Computed values

## YPdSi2 (Pnma)
r2SCAN results
yttrium 4d density of states at the Fermi energy per eV per yttrium atom: 0.45
palladium 4d density of states at the Fermi energy per eV per palladium atom: 0.20
silicon 3p density of states at the Fermi energy per eV per silicon atom: 0.22

## Sr₃TcO₆ (P2₁/c)
r2SCAN results
strontium 4d density of states at the Fermi energy per eV per strontium atom: 0.039
technetium 4d density of states at the Fermi energy per eV per technetium atom: 1.02
oxygen 2p density of states at the Fermi energy per eV per oxygen atom: 0.13

## Ta₂NbTe₆ (C2/m)
r²SCAN+rVV10 results
tantalum 5d density of states at the Fermi energy per eV per tantalum atom: 0.59
niobium 4d density of states at the Fermi energy per eV per niobium atom: 0.94
tellurium 5s density of states at the Fermi energy per eV per tellurium atom: 0.007
tellurium 5p density of states at the Fermi energy per eV per tellurium atom: 0.22

## ScTiCo₄Al₂ (P4/mmm)
r2SCAN results
scandium 3d density of states at the Fermi energy per eV per scandium atom: 0.20
titanium 3d density of states at the Fermi energy per eV per titanium atom: 0.27
cobalt 3d density of states at the Fermi energy per eV per cobalt atom: 0.21
aluminum 3p density of states at the Fermi energy per eV per aluminum atom: 0.18

## Sc4IrZn2Al (R-3m)
r2SCAN results
scandium 3d density of states at the Fermi energy per eV per scandium atom: 0.74
iridium 5d density of states at the Fermi energy per eV per iridium atom: 0.15
zinc 3d density of states at the Fermi energy per eV per zinc atom: 0.018
aluminum 3p density of states at the Fermi energy per eV per aluminum atom: 0.29

## V₆W₅Mo (Immm)
r2SCAN results
vanadium 3d density of states at the Fermi energy per eV per vanadium atom: 0.77
tungsten 5d density of states at the Fermi energy per eV per tungsten atom: 0.59
molybdenum 4d density of states at the Fermi energy per eV per molybdenum atom: 0.54

## Ca3PdZn3 (C2/m)
r2SCAN results
calcium 3d density of states at the Fermi energy per eV per calcium atom: 0.55
palladium 4d density of states at the Fermi energy per eV per palladium atom: 0.11
zinc 3d density of states at the Fermi energy per eV per zinc atom: 0.006

## CaMgAuGa (Amm2)
r2SCAN results
calcium 3d density of states at the Fermi energy per eV per calcium atom: 0.36
gold 5d density of states at the Fermi energy per eV per gold atom: 0.053
gallium 4s density of states at the Fermi energy per eV per gallium atom: 0.043
gallium 4p density of states at the Fermi energy per eV per gallium atom: 0.45

## InPu₂F₈ (Cm)
r²SCAN+U results
indium 5s density of states at the Fermi energy per eV per indium atom: 0.012
indium 5p density of states at the Fermi energy per eV per indium atom: 0.005
plutonium 6d density of states at the Fermi energy per eV per plutonium atom: 0.019
plutonium 5f density of states at the Fermi energy per eV per plutonium atom: 3.93
fluorine 2p density of states at the Fermi energy per eV per fluorine atom: 0.049

## Cu3ZrSe4 (Amm2)
r2SCAN results
copper 3d density of states at the Fermi energy per eV per copper atom: 0.46
zirconium 4d density of states at the Fermi energy per eV per zirconium atom: 0.18
selenium 4p density of states at the Fermi energy per eV per selenium atom: 0.51

## Ba₂Pd₄GeSb₃ (P-4m2)
r2SCAN results
barium 5d density of states at the Fermi energy per eV per barium atom: 0.47
palladium 4d density of states at the Fermi energy per eV per palladium atom: 0.35
germanium 4s density of states at the Fermi energy per eV per germanium atom: 0.12
germanium 4p density of states at the Fermi energy per eV per germanium atom: 0.44
antimony 5s density of states at the Fermi energy per eV per antimony atom: 0.043
antimony 5p density of states at the Fermi energy per eV per antimony atom: 0.63

## quadruple perovskite CeCu₃Mn₄O₁₂
r²SCAN+U results
cerium 5d density of states at the Fermi energy per eV per cerium atom: 0.014
cerium 4f density of states at the Fermi energy per eV per cerium atom: 0.20
copper 3d density of states at the Fermi energy per eV per copper atom: 0.13
manganese 3d density of states at the Fermi energy per eV per manganese atom: 0.47
oxygen 2p density of states at the Fermi energy per eV per oxygen atom: 0.11

## HfPtZn₂ (F-43m)
r2SCAN results
hafnium 5d density of states at the Fermi energy per eV per hafnium atom: 1.01
platinum 5d density of states at the Fermi energy per eV per platinum atom: 0.21
zinc 3d density of states at the Fermi energy per eV per zinc atom: 0.014

## FeCo6Si3 (P21/m)
r2SCAN results
iron 3d density of states at the Fermi energy per eV per iron atom: 0.072
cobalt 3d density of states at the Fermi energy per eV per cobalt atom: 0.22
silicon 3p density of states at the Fermi energy per eV per silicon atom: 0.13

## Y₂ScGa (P4/mmm)
r2SCAN results
yttrium 4d density of states at the Fermi energy per eV per yttrium atom: 0.58
scandium 3d density of states at the Fermi energy per eV per scandium atom: 0.58
gallium 4s density of states at the Fermi energy per eV per gallium atom: 0.013
gallium 4p density of states at the Fermi energy per eV per gallium atom: 0.24

## Pt₆ZnGa (P4/mmm)
r2SCAN results
platinum 5d density of states at the Fermi energy per eV per platinum atom: 0.82
zinc 3d density of states at the Fermi energy per eV per zinc atom: 0.014
gallium 4s density of states at the Fermi energy per eV per gallium atom: 0.20
gallium 4p density of states at the Fermi energy per eV per gallium atom: 0.12

## Ag₃Zn₃Ga (P-1)
r2SCAN results
silver 4d density of states at the Fermi energy per eV per silver atom: 0.031
zinc 3d density of states at the Fermi energy per eV per zinc atom: 0.005
gallium 4s density of states at the Fermi energy per eV per gallium atom: 0.065
gallium 4p density of states at the Fermi energy per eV per gallium atom: 0.30

## AgAu7In2Sn2 (I4/mmm)
r2SCAN results
silver 4d density of states at the Fermi energy per eV per silver atom: 0.041
gold 5d density of states at the Fermi energy per eV per gold atom: 0.072
indium 5s density of states at the Fermi energy per eV per indium atom: 0.081
indium 5p density of states at the Fermi energy per eV per indium atom: 0.49
tin 5s density of states at the Fermi energy per eV per tin atom: 0.081
tin 5p density of states at the Fermi energy per eV per tin atom: 0.58

## Y₃Os (Pnma)
r2SCAN results
yttrium 4d density of states at the Fermi energy per eV per yttrium atom: 0.68
osmium 5d density of states at the Fermi energy per eV per osmium atom: 0.25

## Sc₂Ru₄Ga₃ (C2/m)
r2SCAN results
scandium 3d density of states at the Fermi energy per eV per scandium atom: 0.29
ruthenium 4d density of states at the Fermi energy per eV per ruthenium atom: 0.44
gallium 4s density of states at the Fermi energy per eV per gallium atom: 0.025
gallium 4p density of states at the Fermi energy per eV per gallium atom: 0.18

## BaRuZn₂Ge (P4/mmm)
r2SCAN results
barium 5d density of states at the Fermi energy per eV per barium atom: 0.64
ruthenium 4d density of states at the Fermi energy per eV per ruthenium atom: 0.29
zinc 3d density of states at the Fermi energy per eV per zinc atom: 0.007
germanium 4s density of states at the Fermi energy per eV per germanium atom: 0.003
germanium 4p density of states at the Fermi energy per eV per germanium atom: 0.19

## TiNi4Rh (P6/mmm)
r2SCAN results
titanium 3d density of states at the Fermi energy per eV per titanium atom: 0.28
nickel 3d density of states at the Fermi energy per eV per nickel atom: 1.09
rhodium 4d density of states at the Fermi energy per eV per rhodium atom: 0.38

## SrTaNbIr2 (I-4m2)
r2SCAN results
strontium 4d density of states at the Fermi energy per eV per strontium atom: 0.49
tantalum 5d density of states at the Fermi energy per eV per tantalum atom: 0.64
niobium 4d density of states at the Fermi energy per eV per niobium atom: 0.71
iridium 5d density of states at the Fermi energy per eV per iridium atom: 0.20

## Sr₄La₂Sb₃O₂ (I4/mmm)
r²SCAN+rVV10 results
strontium 4d density of states at the Fermi energy per eV per strontium atom: 0.20
lanthanum 5d density of states at the Fermi energy per eV per lanthanum atom: 1.25
lanthanum 4f density of states at the Fermi energy per eV per lanthanum atom: 0.14
antimony 5s density of states at the Fermi energy per eV per antimony atom: 0.002
antimony 5p density of states at the Fermi energy per eV per antimony atom: 0.052
oxygen 2p density of states at the Fermi energy per eV per oxygen atom: 0.051